{"formula": "gas-phase oxidative-addition reaction [Rh(acac)(CO)] + H₂S → [RhH(acac)(SH)(CO)]", "case": "acac: acetylacetonate", "xc": "ωB97X-D3(BJ)", "S-H distance (broken bond, in the product) [Å]": 2.73, "S-H Mayer bond order (broken bond, in the product)": 0.04, "Rh-S distance (new bond in the product) [Å]": 2.27, "Rh-S Mayer bond order (new bond in the product)": 1.09, "Rh-H distance (new bond in the product) [Å]": 1.49, "Rh-H Mayer bond order (new bond in the product)": 0.95}